Relaxed structures from a DFT study of a Ge vacancy near the interface of HfO2/SiO2 on Si0.75Ge0.25(001) strained to Si

They can include metastable forms and reference structures, such as a clean host or a free molecule. Learned potentials proposed many of the starting structures, and made any amorphous part.

A periodic cell (Ge21H4Hf33O130Si100, charge -2), relaxed in HSE06:
288
Lattice="10.8885 0 0 0 10.8885 0 1.0626 -0.3853 38.1647" pbc="T T T"
O 2.918 2.763 0.038
O 8.306 8.152 0.11
Si 9.473 9.281 0.246
Si 3.997 3.993 0.29
Si 2.081 7.086 0.348
Si 4.022 9.491 0.32
Si 7.168 7.037 0.426
Si 1.562 1.981 0.481
Si 7.444 1.813 0.558
Si 9.121 3.524 0.559
Si 0.259 8.118 1.491
Ge 2.735 0.14 1.6
Si 5.616 2.824 1.648
Ge 5.551 8.234 1.649
Si 8.524 0.073 1.658
Ge 8.274 5.403 1.714
Si 2.852 5.445 1.771
Ge 0.117 3.148 2.027
Si 9.963 6.604 2.906
Si 4.151 1.517 2.987
Si 4.303 6.763 3.033
Si 1.5 9.502 2.991
Ge 7.04 9.609 2.972
Si 9.831 1.347 3.116
Si 6.925 4.084 3.149
Si 0.53 4.923 3.954
Si 5.554 0.055 4.345
Ge 2.644 3.003 4.33
Si 2.908 8.127 4.337
Ge 8.488 8.056 4.291
Si 8.355 2.666 4.405
Si 0.258 -0.034 4.459
Si 5.623 5.461 4.486
Si 1.556 6.584 5.514
Si 9.853 4.034 5.633
Si 6.979 1.314 5.711
Si 4.249 4.053 5.749
Si 4.279 9.492 5.725
Si 9.771 9.462 5.717
Si 1.63 1.353 5.785
Si 7.073 6.779 5.77
Ge 0.225 7.98 6.993
Ge 8.371 -0.066 7.085
Si 2.978 -0.016 7.127
Si 0.209 2.667 7.123
Ge 5.62 2.665 7.093
Si 8.487 5.4 7.05
Ge 2.924 5.451 7.113
Si 5.684 8.148 7.111
Ge 7.047 4.068 8.448
Ge 1.575 9.444 8.428
Si 4.305 1.317 8.544
Si 9.746 1.307 8.482
Si 1.556 4.055 8.491
Si 9.751 6.736 8.514
Si 4.337 6.777 8.494
Si 7.02 9.485 8.519
Si 11.055 -0.094 9.822
Si 2.955 2.742 9.849
Si 5.704 -0.02 9.892
Ge 8.369 2.642 9.898
Si 5.665 5.411 9.867
Si 11.112 5.396 9.892
Ge 2.979 8.124 9.905
Si 8.386 8.122 9.873
Si 1.562 1.318 11.057
Si 9.718 4.06 11.228
Si 7.004 6.771 11.222
Si 4.383 9.514 11.243
Si 4.332 4.064 11.293
Si 1.579 6.751 11.278
Si 9.715 9.482 11.292
Si 7.013 1.294 11.355
Ge 2.968 0.059 12.465
Ge 11.07 2.59 12.48
Ge 8.349 5.424 12.64
Si 11.111 8.124 12.633
Si 8.357 -0.08 12.741
Si 5.67 2.685 12.715
Si 3.001 5.482 12.65
Ge 5.698 8.131 12.691
Ge 1.579 4.013 13.823
Si 1.652 9.545 13.836
Si 4.296 1.29 14.034
Si 9.775 1.267 14.021
Si 9.753 6.799 14.035
Si 6.993 4.058 14.113
Si 4.252 6.862 14.147
Ge 7.051 9.465 14.29
Si 2.647 2.455 15.192
Si 10.923 5.148 15.169
Si 0.558 0.135 15.252
Si 8.714 2.921 15.274
Si 3.273 8.731 15.309
Si 5.072 10.368 15.338
Si 5.862 5.717 15.409
Si 8.266 7.786 15.587
O 1.58 1.328 15.71
O 9.822 4.047 15.757
O 7.083 6.702 15.874
H 0.787 5.742 16.297
O 8.178 2.174 16.639
O 3.05 3.251 16.559
O 11.205 10.222 16.679
H 5.31 -0.103 16.753
O 5.149 5.363 16.846
O 2.505 8.644 16.806
O 8.909 8.037 17.1
Si 1.296 9.348 17.642
Si 7.877 2.693 18.131
Si 2.594 3.353 18.095
O 6.484 3.512 18.068
O 1.08 3.965 18.245
O 10.057 5.901 18.176
Si 5.325 4.62 18.25
Si 9.807 7.491 18.335
O 11.239 8.238 18.353
O 9.232 3.459 18.631
O 2.66 1.891 18.758
O 3.836 4.185 18.76
Si 10.51 4.472 18.797
O 1.956 10.249 18.828
O 7.497 1.48 19.114
O 5.937 5.541 19.444
Si 2.042 0.735 19.675
O 9.044 7.751 19.783
O 11.424 1.234 20.056
O 6.645 10.082 20.15
Si 7.516 0.552 20.417
O 10.704 4.692 20.381
O 9.099 0.243 20.663
O 2.893 0.573 21.038
Si 6.359 5.181 20.963
Si 10.376 1.021 21.237
O 7.799 4.534 21.27
Si 9.192 7.983 21.379
Hf 5.978 8.796 21.464
O 5.25 4.169 21.611
O 6.347 6.656 21.661
O 7.032 1.23 21.794
O 10.336 8.946 21.81
O 3.224 5.773 21.85
Hf 9.698 4.461 21.989
O 4.13 8.24 22.043
O 10.021 2.409 22.075
O 9.303 6.57 22.229
O 7.836 8.545 22.19
O 2.827 3.16 22.347
O 1.538 7.716 22.337
Si 3.862 4.382 22.372
O 11.039 0.284 22.52
Si 3 7.204 22.55
O 5.408 10.258 22.75
Hf 3.105 1.048 22.942
O 11.253 4.808 23.327
Hf 0.681 9.246 23.317
Hf 7.56 6.636 23.484
O 2.582 9.969 23.463
Hf 6.556 0.864 23.688
O 4.863 1.941 23.74
O 1.565 1.834 23.902
O 3.817 4.613 24.026
O 6.448 5.021 24.003
Hf 10.418 1.555 24.135
O 8.832 4.875 24.121
O 8.385 1.993 24.175
O 3.336 7.229 24.22
O 5.864 7.62 24.209
Hf 4.429 9.211 24.308
Hf 1.82 3.843 24.362
O 11.438 7.842 24.845
Hf 10.399 6.045 24.907
O 10.619 10.626 24.921
O 8.699 7.446 24.951
O 6.199 10.176 25.069
O 3.691 0.345 25.249
Hf 7.474 3.621 25.196
Hf 5.023 5.933 25.169
O 10.983 3.072 25.443
O 1.352 5.499 25.63
O 6.55 1.697 25.694
Hf 4.511 2.198 25.885
O 2.692 3.02 26.074
O 5.559 4.022 26.106
Hf 2.136 7.33 26.197
O 3.686 8.79 26.204
O 6.67 6.291 26.509
O 3.731 6.04 26.681
O 8.583 9.782 26.699
O 9.764 6.018 26.781
Hf 6.804 -0.217 26.934
O 1.436 0.786 27.039
Hf 8.282 7.594 26.96
Hf 10.503 10.441 26.985
O 7.96 3.776 27.087
O 1.264 9.139 27.055
Hf 2.997 10.484 27.102
O 9.903 1.469 27.232
Hf 0.916 2.723 27.359
O 4.67 0.917 27.524
O 6.462 8.864 27.742
Hf 6.49 4.94 28.087
O 1.933 6.926 28.244
O 9.957 7.959 28.191
O 7.232 1.165 28.363
O 10.362 3.934 28.375
O 2.217 3.807 28.499
Hf 8.848 2.518 28.572
O 4.888 3.712 28.654
Hf 3.366 5.484 28.681
O 8.007 6.202 28.717
Hf 9.939 5.878 28.939
O 5.198 6.43 29.022
O 2.757 9.751 29.063
O 10.602 10.348 29.056
Hf 0.817 8.533 29.166
Hf 5.568 1.9 29.409
O 0.901 1.889 29.538
O 7.279 3.493 29.59
Hf 5.724 8.379 29.578
O 5.376 10.543 29.856
O 3.69 1.543 30.075
O 11.053 6.958 30.278
O 9.253 1.898 30.446
Hf 2.324 3.008 30.398
O 2.867 5.132 30.55
O 7.344 8.251 30.538
Hf 3.571 10.413 30.736
Hf 10.873 0.509 30.784
O 9.526 4.689 30.915
O 4.376 8.531 31.073
O 0.889 9.386 31.066
O 5.818 2.532 31.428
Hf 7.906 3.276 31.598
O 1.903 0.882 31.819
O 1.029 3.718 31.842
Si 10.551 4.53 32.148
Si 7.692 8.435 32.107
O 3.482 3.419 32.237
O 7.036 4.96 32.234
O 9.156 7.877 32.337
O 2.377 7.244 32.434
Hf 11.148 7.898 32.351
O 9.848 0.124 32.458
O 7.447 9.977 32.486
Si 4.799 2.632 32.713
Hf 2.496 5.219 32.662
O 7.781 1.722 32.782
O 11.216 5.844 32.791
O 6.484 7.619 32.914
O 3.175 9.875 32.891
O 4.215 1.144 33.039
Si 8.377 0.272 33.116
O 4.707 5.989 33.108
Si 2.706 0.508 33.22
O 9.716 3.623 33.233
Hf 4.03 7.987 33.164
Si 6.355 5.97 33.265
O 5.399 3.346 34.036
O 11.163 8.75 34.114
O 1.918 0.803 34.559
O 2.437 5.247 34.596
O 8.207 0.095 34.724
O 7.176 5.874 34.654
Si 9.949 3.455 34.919
O 3.396 7.648 34.985
O 11.485 2.92 35.195
O 8.759 2.51 35.404
O 9.599 4.935 35.429
O 9.249 7.485 35.383
O 3.454 2.582 35.486
Si 5.079 2.844 35.597
Si 8.464 6.092 35.645
Si 10.738 8.16 35.562
O 6.161 1.608 35.675
Si 1.926 2.019 35.675
Si 2.437 6.482 35.651
Si 7.764 1.265 35.761
O 11.808 6.992 35.864
O 5.42 3.858 36.804
O 10.809 9.222 36.795
O 2.872 5.917 37.084
O 7.832 6.035 37.117
O 8.089 0.797 37.244
O 1.788 1.464 37.176
H 5.747 9.706 37.291
H 10.612 3.519 37.357
O 4.025 7.98 37.957

A periodic cell (Ge21H4Hf33O130Si100, charge -1, net moment 1 μB), relaxed in HSE06:
288
Lattice="10.8885 0 0 0 10.8885 0 1.0626 -0.3853 38.1647" pbc="T T T"
O 2.888 2.749 0.1
O 8.343 8.118 0.148
Si 9.506 9.251 0.247
Si 4.088 3.844 0.289
Si 1.634 1.756 0.398
Si 2.021 7.025 0.37
Si 4.088 9.37 0.354
Si 7.236 6.971 0.453
Si 7.553 1.827 0.588
Si 9.221 3.585 0.664
Si 0.261 8.111 1.544
Ge 2.84 0.054 1.603
Si 8.552 0.037 1.666
Si 5.703 2.778 1.703
Si 3.12 5.475 1.722
Ge 5.611 8.149 1.681
Ge 0.203 2.773 1.932
Ge 8.27 5.387 1.852
Si 4.315 1.357 3.022
Si 9.859 6.745 3.006
Si 1.515 9.517 3.001
Ge 7.08 9.564 2.975
Si 9.78 1.29 3.209
Si 4.386 6.77 3.196
Ge 1.814 4.141 3.269
Si 6.814 4.151 3.278
Si 5.65 -0.032 4.354
Si 8.322 2.725 4.423
Ge 8.438 8.122 4.372
Si 2.913 8.189 4.368
Si 0.264 -0.046 4.497
Si 0.266 5.469 4.482
Si 3.259 2.667 4.693
Si 5.435 5.381 4.781
Si 6.904 1.39 5.701
Si 1.627 1.363 5.797
Si 9.728 4.086 5.779
Si 1.611 6.84 5.778
Si 6.995 6.814 5.78
Si 4.28 9.533 5.769
Si 9.727 9.53 5.777
Ge 5.18 2.764 6.708
Ge 3.142 5.411 6.964
Ge 8.314 0.049 7.119
Si 0.239 2.746 7.135
Si 8.346 5.456 7.127
Si 2.917 -0.011 7.168
Ge 11.04 8.118 7.165
Si 5.661 8.198 7.153
Ge 6.753 4.086 8.287
Si 1.614 4.171 8.428
Si 4.234 1.399 8.486
Si 9.712 1.413 8.478
Si 4.273 6.844 8.497
Ge 1.504 9.551 8.538
Si 6.986 9.56 8.533
Si 9.666 6.773 8.566
Ge 8.217 2.737 9.792
Si 2.908 2.811 9.831
Si 10.98 0.024 9.875
Si 5.651 0.07 9.857
Si 11.094 5.442 9.865
Si 5.583 5.472 9.858
Ge 2.919 8.181 9.928
Si 8.327 8.191 9.902
Si 1.507 1.423 11.069
Si 9.619 4.132 11.153
Si 6.936 6.828 11.215
Si 4.329 9.598 11.225
Si 6.956 1.37 11.327
Si 4.269 4.126 11.291
Si 1.517 6.805 11.283
Si 9.653 9.555 11.309
Ge 2.911 0.138 12.454
Ge 10.967 2.673 12.45
Ge 8.299 5.495 12.62
Si 11.056 8.189 12.632
Si 8.289 -0.006 12.735
Si 5.617 2.752 12.701
Si 2.938 5.537 12.653
Ge 5.635 8.198 12.68
Ge 1.493 4.077 13.804
Si 1.607 9.608 13.818
Si 9.718 1.332 14.01
Si 4.244 1.357 14.023
Si 9.698 6.864 14.026
Si 6.949 4.12 14.093
Si 4.198 6.917 14.141
Ge 6.991 9.529 14.283
Si 0.507 0.19 15.236
Si 2.583 2.519 15.169
Si 10.864 5.217 15.169
Si 8.661 2.983 15.267
Si 3.222 8.786 15.291
Si 5.013 10.432 15.329
Si 5.818 5.769 15.4
Si 8.217 7.85 15.585
O 1.526 1.385 15.687
O 9.762 4.114 15.748
O 7.027 6.771 15.851
H 0.736 5.812 16.288
O 2.996 3.32 16.527
O 8.126 2.227 16.623
H 5.253 -0.039 16.742
O 11.156 10.271 16.657
O 5.134 5.388 16.838
O 2.447 8.684 16.776
O 8.861 8.078 17.097
Si 1.247 9.394 17.621
Si 7.842 2.721 18.129
Si 2.555 3.401 18.073
O 6.437 3.521 18.09
O 1.039 4.005 18.218
O 10.019 5.941 18.166
Si 5.295 4.65 18.25
Si 9.766 7.53 18.33
O 11.193 8.286 18.334
O 9.197 3.497 18.613
O 2.633 1.932 18.718
O 3.796 4.231 18.741
Si 10.474 4.509 18.785
O 1.927 10.291 18.794
O 7.498 1.487 19.097
O 5.917 5.57 19.439
Si 2.03 0.774 19.644
O 9.016 7.781 19.784
O 11.417 1.271 20.042
O 6.648 10.092 20.139
Si 7.518 0.563 20.404
O 10.686 4.719 20.365
O 9.102 0.254 20.648
O 2.896 0.6 20.996
Si 6.362 5.194 20.95
Si 10.375 1.035 21.224
O 7.802 4.543 21.248
Si 9.186 7.997 21.381
Hf 5.986 8.802 21.451
O 5.259 4.176 21.598
O 6.357 6.664 21.66
O 7.037 1.239 21.784
O 3.233 5.78 21.842
O 10.34 8.95 21.806
Hf 9.696 4.471 21.981
O 10.022 2.419 22.068
O 4.144 8.244 22.055
O 9.3 6.579 22.223
O 7.835 8.56 22.198
O 2.837 3.168 22.331
O 1.55 7.725 22.327
Si 3.872 4.388 22.36
O 11.047 0.291 22.501
Si 3.009 7.207 22.548
O 5.416 10.262 22.741
Hf 3.115 1.053 22.904
O 11.262 4.81 23.316
Hf 0.693 9.252 23.306
O 2.594 9.984 23.446
Hf 7.563 6.639 23.485
Hf 6.568 0.862 23.677
O 4.866 1.93 23.733
O 1.582 1.833 23.885
O 3.83 4.614 24.016
O 6.459 5.015 23.999
Hf 10.432 1.557 24.119
O 8.842 4.875 24.114
O 8.399 1.99 24.17
O 3.34 7.227 24.219
O 5.871 7.612 24.22
Hf 1.834 3.842 24.346
Hf 4.439 9.211 24.3
O 11.453 7.843 24.837
Hf 10.414 6.045 24.895
O 8.714 7.443 24.948
O 10.642 10.63 24.91
O 6.222 10.166 25.058
Hf 7.489 3.616 25.19
Hf 5.035 5.924 25.167
O 3.714 0.324 25.26
O 11.002 3.067 25.433
O 1.366 5.495 25.621
O 6.562 1.689 25.683
Hf 4.524 2.184 25.873
O 2.707 3.016 26.061
O 5.574 4.011 26.106
Hf 2.151 7.323 26.187
O 3.706 8.776 26.202
O 6.692 6.274 26.508
O 3.745 6.029 26.683
O 8.613 9.774 26.691
O 9.782 6.007 26.774
Hf 6.829 -0.235 26.921
O 1.466 0.778 27.042
Hf 8.301 7.584 26.953
Hf 10.532 10.436 26.97
O 7.98 3.758 27.085
O 1.284 9.128 27.054
Hf 3.026 10.47 27.1
O 9.936 1.462 27.227
Hf 0.942 2.716 27.339
O 4.695 0.91 27.526
O 6.506 8.841 27.741
Hf 6.512 4.925 28.08
O 1.941 6.906 28.242
O 9.976 7.939 28.194
O 7.262 1.15 28.348
O 10.388 3.922 28.372
O 2.247 3.791 28.496
Hf 8.876 2.505 28.562
O 4.914 3.694 28.66
Hf 3.382 5.478 28.676
O 8.028 6.182 28.723
Hf 9.961 5.865 28.925
O 5.221 6.413 29.022
O 10.628 10.333 29.049
O 2.781 9.719 29.064
Hf 0.834 8.515 29.159
Hf 5.601 1.886 29.388
O 0.931 1.875 29.545
O 7.306 3.471 29.591
Hf 5.778 8.351 29.581
O 5.412 10.499 29.837
O 3.735 1.513 30.078
O 11.071 6.938 30.284
O 9.273 1.868 30.443
Hf 2.368 2.98 30.385
O 2.9 5.112 30.555
O 7.389 8.24 30.565
Hf 3.616 10.373 30.719
Hf 10.903 0.488 30.77
O 9.561 4.645 30.934
O 4.43 8.495 31.086
O 0.908 9.358 31.065
O 5.867 2.493 31.43
Hf 7.942 3.24 31.589
O 1.954 0.842 31.793
O 1.082 3.684 31.848
Si 7.734 8.413 32.133
O 3.533 3.393 32.238
Si 10.601 4.492 32.151
O 7.088 4.922 32.268
Hf 11.182 7.865 32.338
O 2.421 7.214 32.448
O 9.193 7.845 32.37
O 9.898 0.107 32.466
O 7.494 9.952 32.536
Si 4.845 2.597 32.706
Hf 2.539 5.187 32.654
O 7.832 1.705 32.814
O 11.264 5.811 32.79
O 6.53 7.589 32.941
O 3.221 9.839 32.891
O 4.259 1.115 33.048
Si 8.435 0.254 33.135
O 4.756 5.956 33.13
Si 2.751 0.474 33.188
Hf 4.074 7.953 33.168
O 9.795 3.585 33.258
Si 6.405 5.94 33.285
O 5.442 3.301 34.045
O 11.205 8.708 34.122
O 1.939 0.784 34.508
O 2.471 5.202 34.605
O 7.221 5.841 34.688
O 8.3 0.085 34.756
Si 10.012 3.434 34.927
O 3.447 7.599 35.012
O 11.532 2.881 35.269
O 8.809 2.518 35.439
O 9.287 7.456 35.424
O 3.508 2.521 35.518
O 9.671 4.914 35.452
Si 5.133 2.782 35.586
Si 10.781 8.125 35.563
O 6.222 1.557 35.69
Si 1.976 1.952 35.652
Si 8.517 6.052 35.662
Si 2.473 6.437 35.65
Si 7.836 1.256 35.775
O 11.853 6.967 35.896
O 5.475 3.767 36.833
O 10.846 9.188 36.809
O 1.875 1.274 37.111
O 2.871 5.858 37.111
O 7.906 5.962 37.152
O 8.161 0.84 37.281
H 5.776 9.551 37.291
H 10.733 3.641 37.487
O 4.041 7.876 38.056

A periodic cell (Ge21H4Hf33O130Si100, charge -3, net moment 1 μB), relaxed in HSE06:
288
Lattice="10.8885 0 0 0 10.8885 0 1.0626 -0.3853 38.1647" pbc="T T T"
O 2.795 2.786 0.056
O 8.28 8.163 0.142
Si 4.003 3.88 0.273
Si 9.417 9.32 0.252
Si 1.557 1.76 0.373
Si 7.143 7.049 0.445
Si 2.012 7.219 0.353
Si 4.012 9.608 0.527
Si 7.296 1.828 0.64
Si 8.998 3.545 0.559
Si 0.203 8.183 1.53
Si 3.024 5.551 1.626
Si 8.427 0.081 1.686
Ge 8.25 5.426 1.743
Ge 5.538 8.24 1.707
Si 5.439 2.763 1.835
Ge 10.907 2.806 1.767
Ge 2.807 0.299 1.877
Si 9.823 6.757 2.948
Ge 1.787 3.974 3.018
Si 1.486 9.528 3.01
Si 6.891 4.095 3.136
Si 4.332 6.768 3.133
Ge 6.89 9.731 3.054
Si 9.775 1.278 3.176
Si 3.668 2.002 3.69
Ge 8.372 8.163 4.345
Si 5.39 0.247 4.45
Si 8.336 2.687 4.412
Si 0.293 5.381 4.356
Si 2.909 8.178 4.37
Si 0.269 10.839 4.512
Si 5.632 5.415 4.55
Si 4.232 3.796 5.504
Si 1.834 1.377 5.562
Si 9.79 4.033 5.731
Si 1.594 6.761 5.706
Si 6.995 1.321 5.768
Si 7.059 6.776 5.811
Si 4.3 9.511 5.781
Si 9.763 9.47 5.766
Si 0.34 2.635 7.007
Ge 2.962 5.285 6.984
Ge 8.383 -0.062 7.123
Si 2.952 0.001 7.122
Ge 5.625 2.695 7.103
Si 8.458 5.409 7.127
Ge 0.217 8.066 7.13
Si 5.681 8.132 7.144
Si 9.825 1.318 8.43
Si 4.332 6.684 8.434
Si 4.317 1.31 8.534
Si 1.578 4.024 8.467
Ge 7.033 4.067 8.498
Ge 1.594 9.503 8.502
Si 7.026 9.476 8.543
Si 9.753 6.735 8.567
Si 2.973 2.728 9.85
Si 11.062 -0.063 9.863
Si 5.706 -0.027 9.899
Ge 8.416 2.629 9.87
Si 5.658 5.407 9.894
Si 11.138 5.37 9.89
Ge 2.996 8.071 9.869
Si 8.386 8.121 9.91
Si 1.583 1.326 11.085
Si 9.739 4.041 11.231
Si 7.003 6.765 11.244
Si 4.393 9.475 11.228
Si 7.045 1.283 11.341
Si 4.338 4.049 11.308
Si 1.597 6.732 11.275
Si 9.725 9.484 11.311
Ge 2.979 0.024 12.461
Ge 11.09 2.588 12.506
Ge 8.357 5.402 12.638
Si 11.129 8.111 12.63
Si 5.694 2.668 12.71
Si 3.014 5.473 12.664
Ge 5.707 8.127 12.71
Si 8.368 -0.086 12.756
Ge 1.599 4.008 13.846
Si 1.666 9.523 13.849
Si 4.316 1.264 14.021
Si 9.796 1.253 14.033
Si 9.767 6.78 14.023
Si 7.005 4.039 14.121
Si 4.263 6.854 14.161
Ge 7.067 9.457 14.306
Si 2.675 2.436 15.195
Si 10.936 5.143 15.179
Si 0.575 0.113 15.27
Si 8.731 2.904 15.281
Si 3.288 8.721 15.33
Si 5.087 10.358 15.349
Si 5.873 5.703 15.419
Si 8.29 7.765 15.585
O 1.604 1.308 15.692
O 9.834 4.039 15.75
O 7.101 6.686 15.861
H 0.798 5.749 16.299
O 8.208 2.142 16.636
O 3.085 3.212 16.565
O 11.237 10.216 16.701
H 5.321 -0.096 16.758
O 2.529 8.643 16.824
O 5.157 5.365 16.852
O 8.95 8 17.082
Si 1.322 9.342 17.68
O 6.526 3.523 18.014
Si 7.896 2.671 18.13
Si 2.626 3.31 18.109
O 1.11 3.925 18.238
O 10.097 5.86 18.155
Si 5.352 4.605 18.253
Si 9.837 7.449 18.332
O 11.263 8.21 18.35
O 9.263 3.421 18.622
O 2.702 1.849 18.762
O 3.868 4.154 18.755
Si 10.541 4.436 18.806
O 1.981 10.229 18.865
O 7.458 1.469 19.094
O 5.966 5.512 19.447
Si 2.101 0.716 19.734
O 9.05 7.691 19.757
O 0.6 1.233 20.096
O 6.686 10.024 20.094
Si 7.562 0.49 20.366
O 10.734 4.671 20.378
O 9.163 0.215 20.504
Si 6.394 5.152 20.972
O 2.95 0.564 21.083
Si 10.375 0.994 21.213
O 7.834 4.507 21.263
Si 9.23 7.944 21.354
Hf 6.014 8.766 21.447
O 5.284 4.144 21.613
O 6.384 6.633 21.654
O 10.409 8.89 21.711
O 7.153 1.13 21.775
O 3.273 5.734 21.876
O 10.004 2.38 22.037
Hf 9.741 4.429 22.008
O 4.157 8.208 22.031
O 9.335 6.544 22.219
O 7.885 8.528 22.162
O 2.849 3.142 22.338
O 1.566 7.669 22.324
Si 3.902 4.339 22.398
O 10.924 0.221 22.523
Si 3.029 7.171 22.546
O 5.473 10.206 22.723
Hf 3.151 1.091 23.032
O 11.281 4.762 23.334
Hf 0.7 9.216 23.28
O 2.577 9.936 23.437
Hf 7.592 6.623 23.48
O 5.021 1.944 23.609
Hf 6.627 0.819 23.669
O 1.48 1.804 23.847
O 6.466 5.022 24.005
Hf 10.394 1.522 24.134
O 3.879 4.553 24.059
O 8.848 4.866 24.114
O 8.388 2.005 24.155
O 3.361 7.201 24.215
O 5.887 7.612 24.183
Hf 4.435 9.196 24.258
Hf 1.863 3.745 24.4
O 11.454 7.819 24.813
Hf 10.44 6.009 24.899
O 8.721 7.448 24.935
O 10.607 10.596 24.924
O 3.68 0.377 25.135
O 6.167 10.162 25.065
Hf 7.469 3.606 25.184
Hf 5.039 5.945 25.167
O 10.963 3.054 25.458
O 1.376 5.494 25.639
O 6.545 1.695 25.666
Hf 4.458 2.279 25.684
O 5.576 4.056 26.132
O 2.636 3.027 26.187
Hf 2.142 7.338 26.185
O 3.675 8.82 26.161
O 6.672 6.329 26.501
O 3.753 6.069 26.694
O 8.541 9.81 26.686
O 9.776 6.032 26.776
Hf 6.731 -0.177 26.915
Hf 8.276 7.631 26.928
O 1.4 0.785 27.026
O 1.248 9.139 27.032
Hf 10.474 10.426 26.97
Hf 3.001 10.538 27.028
O 7.962 3.793 27.074
O 9.876 1.46 27.239
Hf 0.894 2.728 27.367
O 4.66 0.915 27.453
O 6.45 8.872 27.725
Hf 6.477 4.962 28.057
O 1.925 6.939 28.242
O 9.954 7.998 28.158
O 7.205 1.191 28.351
O 10.33 3.948 28.387
Hf 8.824 2.529 28.547
O 2.156 3.862 28.546
O 4.854 3.769 28.667
Hf 3.361 5.499 28.685
O 8.002 6.226 28.704
Hf 9.928 5.9 28.899
O 5.202 6.451 29.026
O 2.743 9.773 29.003
Hf 0.818 8.55 29.136
O 10.591 10.358 29.056
Hf 5.53 1.936 29.332
O 0.88 1.906 29.537
Hf 5.74 8.389 29.549
O 7.255 3.515 29.569
O 5.36 10.549 29.812
O 3.674 1.563 30.037
O 11.024 6.985 30.268
O 9.223 1.903 30.437
Hf 2.308 3.023 30.396
O 7.355 8.303 30.537
O 2.879 5.161 30.575
Hf 3.558 10.42 30.664
Hf 10.853 0.522 30.757
O 9.505 4.678 30.95
O 4.366 8.536 31.036
O 0.897 9.398 31.051
O 5.81 2.534 31.398
Hf 7.884 3.273 31.564
O 1.91 0.9 31.758
O 1.025 3.731 31.859
Si 7.69 8.459 32.106
O 3.474 3.427 32.242
Si 10.54 4.533 32.17
O 7.031 4.956 32.25
O 9.148 7.891 32.35
Hf 11.14 7.91 32.32
O 2.368 7.254 32.424
O 9.846 0.137 32.457
O 7.442 9.99 32.529
Si 4.8 2.638 32.682
Hf 2.486 5.23 32.656
O 7.782 1.742 32.801
O 11.209 5.858 32.795
O 3.175 9.887 32.838
O 6.48 7.627 32.899
O 4.221 1.154 33.025
Si 8.384 0.293 33.129
Si 2.711 0.519 33.147
O 4.705 6.003 33.114
Hf 4.034 8.006 33.103
O 9.739 3.629 33.281
Si 6.353 5.981 33.261
O 5.396 3.345 34.02
O 11.145 8.753 34.109
O 1.879 0.824 34.453
O 2.446 5.301 34.61
O 8.246 0.116 34.75
O 7.169 5.894 34.663
Si 9.946 3.462 34.949
O 3.402 7.726 34.954
O 11.48 2.914 35.254
O 9.243 7.489 35.411
O 8.749 2.527 35.451
O 3.444 2.567 35.466
O 9.588 4.941 35.477
O 6.145 1.571 35.631
Si 1.924 1.97 35.619
Si 5.071 2.81 35.556
Si 2.455 6.563 35.623
Si 10.726 8.182 35.559
Si 8.45 6.101 35.66
Si 7.755 1.274 35.775
O 11.823 7.047 35.895
O 5.425 3.775 36.807
O 10.759 9.246 36.805
O 1.851 1.243 37.046
O 2.937 6.064 37.078
O 7.801 6.059 37.136
O 8 0.849 37.294
H 10.504 3.481 37.352
H 5.721 9.837 37.497
O 3.943 8.17 38.128
